At the hybrid DFT (HSE06) level, F on O's site in amorphous InGaZnO4 (cooled at 3 K/ps) (at an O site originally bonded to Ga at 1.85 Å, Zn at 1.96 Å, In at 2.16 Å, In at 2.38 Å, Fermi level at the conduction band minimum, against ½F2 and ½O2) (remark: a learned potential made the glass; not checked against measurements; one site in one model) shows a formation energy of the defect in the +1 charge state of -0.04 eV.
At the optB88-vdW//rev-vdW-DF2 level, Mo(CO)2 adsorbed on Mo(321) precovered with 10.8 N per nm² (1.11 nm² cell) (remark: the same calculation in rev-vdW-DF2 missed its lab check on clean surfaces; the surface itself rearranges; the layer rearranges into a higher form than its reference, and a lower one may exist; the layer has a lower arrangement that the search missed; the search may have missed a lower arrangement of the layer) shows a formation energy referenced to solid Mo and gas-phase CH4, H2O and H2 of 2.12 eV and an adsorption energy penalty vs. the clean surface (positive = weaker binding) of 1.05 eV.
At the rev-vdW-DF2 level, surface-bound CH on silicon-terminated tetragonal MoSi2(112) (remark: this method missed its lab check; the surface itself rearranges) shows a ΔE_form (ref. CH4(g) and H2(g)) of 0.80 eV.
At the RPBE//rev-vdW-DF2 level, Al(CH3CH(CH2)CH3)2Cp adsorbed on Al/Ni-terminated NiAl(110) (remark: the same calculation in rev-vdW-DF2 missed its lab check; some starts fell apart, so it may be short-lived) shows an energy of formation from gaseous Al(CH3CH(CH2)CH3)2Cp of 0.88 eV and an energy of formation from Al(s), CH4(g) and H2(g) of 13.74 eV.
At the RPBE//rev-vdW-DF2 level, BCl on Ru(0001) (remark: the same calculation in rev-vdW-DF2 missed its lab check) shows a formation energy relative to BH3(g), HCl(g) and H2(g) of -2.06 eV.
At the r²SCAN+rVV10//rev-vdW-DF2 level, AlCl4* on Al-terminated RuAl(100) (remark: the same calculation in rev-vdW-DF2 missed its lab check) shows an energy of formation from Al(s), HCl(g) and H2(g) of -7.83 eV.
According to optB88-vdW//rev-vdW-DF2, ScCp adsorbed on Sc/Si-terminated ScSi(010) (axes c < a < b) (remark: the same calculation in rev-vdW-DF2 missed its lab check; the program warned about an electronic state) has an energy of formation from Sc(s), CH4(g) and H2(g) of 4.44 eV.
According to r²SCAN+rVV10//rev-vdW-DF2, IrH(PF3)2 on Ir(111) (remark: the same calculation in rev-vdW-DF2 missed its lab check; some starts fell apart, so it may be short-lived) has a formation energy referenced to solid Ir and gas-phase HF, PH3 and H2 of -6.32 eV.
According to DFT (r2SCAN), an H interstitial near the interface of fully strained Al0.5Ga0.5N on GaN(0001) (2.4 Å into the Al0.5Ga0.5N from interface 1, the Ga face, (0001), of GaN against Al0.5Ga0.5N, bonded to 1 N at charge +1, bonded to 2 Al + 1 Ga at charge -1, Fermi level at the VBM of GaN, against H2 molecules) (remark: one site in one model; its depth differs with its charge; not checked against measurements) has a formation energy, charge state +1 of -0.07 eV.
At the RPBE//rev-vdW-DF2 level, Ir(PF3)* on Al/Ir-terminated IrAl(110) (remark: the same calculation in rev-vdW-DF2 missed its lab check) shows a formation energy referenced to solid Ir and gas-phase HF, PH3 and H2 of -1.05 eV.
According to optB88-vdW//rev-vdW-DF2, Cu(C2H4) on Al-terminated θ-CuAl2(001) (remark: the same calculation in rev-vdW-DF2 missed its lab check; some starts fell apart, so it may be short-lived) has an energy of formation from Cu(s), CH4(g) and H2(g) of 1.73 eV.
At the r²SCAN+rVV10//rev-vdW-DF2 level, CoH(PF3) adsorbed on Co(0001) (remark: the same calculation in rev-vdW-DF2 missed its lab check; a ligand is bound by another atom than usual; some starts fell apart, so it may be short-lived) shows a formation energy referenced to solid Co and gas-phase HF, PH3 and H2 of -2.57 eV.
At the RPBE//rev-vdW-DF2 level, CH3C(CH3)NCCHN adsorbed on Al/Co-terminated CoAl(110) (remark: the same calculation in rev-vdW-DF2 missed its lab check) shows a formation energy relative to CH4(g), NH3(g) and H2(g) of 6.86 eV.
At the RPBE//rev-vdW-DF2 level, C2* on Al-terminated Al3Ti(110) (remark: the same calculation in rev-vdW-DF2 missed its lab check) shows a ΔE_form (ref. CH4(g) and H2(g)) of 4.20 eV.
According to hybrid DFT (HSE06), F on O's site in amorphous In-Zn oxide (In:Zn = 2:1) (at an O site originally bonded to In at 2.11 Å, In at 2.14 Å, In at 2.16 Å, Zn at 2.39 Å, Fermi level at the conduction band minimum, against ½F2 and ½O2) (remark: a learned potential made the glass; not checked against measurements; one site in one model; includes a lasting rearrangement of the glass) has a formation energy of the defect in the -1 charge state of 0.07 eV.
According to r²SCAN+rVV10//rev-vdW-DF2, CH3C(CH3)OH on W(110) (remark: the same calculation in rev-vdW-DF2 missed its lab check) has a formation energy relative to CH4(g), H2O(g) and H2(g) of 1.61 eV.
At the RPBE//rev-vdW-DF2 level, c-CCCHCHCHCH/Rh(111) (remark: the same calculation in rev-vdW-DF2 missed its lab check) shows a ΔE_form (ref. CH4(g) and H2(g)) of 7.72 eV.
At the HISS level, F on O's site in amorphous Ga-Zn oxide (Ga:Zn = 1:5) (at an O site originally bonded to Ga at 1.82 Å, Zn at 1.96 Å, Zn at 2.02 Å, Zn at 2.38 Å, Fermi level at the conduction band minimum, against ½F2 and ½O2) (remark: a learned potential made the glass; not checked against measurements; one site in one model) shows a formation energy of the defect in the +1 charge state of -0.19 eV and a formation energy of the defect in the -1 charge state of -0.20 eV.
At the HISS level, interstitial H near the a-Al2O3/a-InGa3Zn2O8 interface (z = 1.5 Å into a-InGa3Zn2O8 (z = 0 at interface 2), nearest bonded atoms 1 O at q = +1, 1 Al and 1 Zn at q = -1, εF = ε_VBM of a-InGa3Zn2O8, μ set by molecular H2) (remark: one site in one model; not checked against measurements) shows a formation energy, charge state +1 of -3.89 eV and a formation energy, charge state -1 of 4.82 eV.
According to DFT (r2SCAN), oxygen vacancy near the interface of (0001)-oriented GaN with Al2O3 (Al2O3/GaN interface #1 (Ga-polar, (0001)), 2.7 Å on the amorphous Al2O3 side, bonded to 3 Al, EF at the valence-band top of GaN, O2 molecules as reference) (remark: one site in one model; includes a wider rearrangement of the stack; not converged with the cell's size; a lower structure may be missing; not checked against measurements) has a formation energy, charge state +2 of 0.90 eV.
At the r²SCAN+rVV10//rev-vdW-DF2 level, CH2C* on Si-terminated Mo3Si(110) (remark: the same calculation in rev-vdW-DF2 missed its lab check) shows a ΔE_form (ref. CH4(g) and H2(g)) of 2.50 eV.
At the optB88-vdW//rev-vdW-DF2 level, Mo(CO)2 bound to the (001) face of β-Mo2N terminated by both molybdenum and nitrogen (remark: the same calculation in rev-vdW-DF2 missed its lab check; the surface itself rearranges) shows a formation energy referenced to solid Mo and gas-phase CH4, H2O and H2 of 2.38 eV.
According to optB88-vdW//rev-vdW-DF2, Ti(CH3CH(CH3)O)2(NH3) adsorbed on N/Ti-terminated TiN(100) (remark: the same calculation in rev-vdW-DF2 missed its lab check) has a formation energy relative to Ti(s), CH4(g), H2O(g), NH3(g) and H2(g) of -0.56 eV.
According to hybrid DFT (HSE06), the O2 interstitial in amorphous In-Zn oxide with a cation ratio of In:Zn = 1:2 (at a site beside a void where it rests at charge 0 as a triplet O2 molecule, with O bonded to In at 2.38 Å, and O bonded to In at 2.57 Å, Fermi level at the conduction band minimum, against O2 gas) (remark: a learned potential made the glass; not checked against measurements, and a related check on crystals missed; without dispersion; one site in one model) has a formation energy of the defect in the 0 charge state of 1.46 eV, a formation energy of the defect in the -1 charge state of 0.53 eV and a formation energy of the defect in the -2 charge state of 0.55 eV.
At the optB88-vdW//rev-vdW-DF2 level, SiBrI adsorbed on the TiSi2 (131) facet terminated by silicon and titanium (C54 structure, a axis shortest, c axis longest) (remark: the same calculation in rev-vdW-DF2 missed its lab check; a bond is so stretched that an adsorbate may be little more than its pieces; some starts fell apart, so it may be short-lived) shows a reaction energy of formation from gaseous HBr, SiH4, HI and H2 of -3.93 eV.
At the hybrid DFT (HSE06) level, vacant O site in amorphous In2O3 (mean over sites, Fermi level at the conduction band minimum, against ½O2) (remark: a learned potential made the glass; not checked against measurements; some of its traps are shallow in r2SCAN, and may ionise in a larger cell) shows a formation energy of the defect in the 0 charge state of 3.22 eV.
At the HSE06 (relaxed in HSE06) level, an O vacancy in amorphous Ga2O3 (mean over sites, Fermi level at the conduction band minimum, against ½O2) (remark: a learned potential made the glass; not checked against measurements) shows a formation energy of the defect in the +2 charge state of 5.13 eV and a formation energy of the defect in the 0 charge state of 3.92 eV.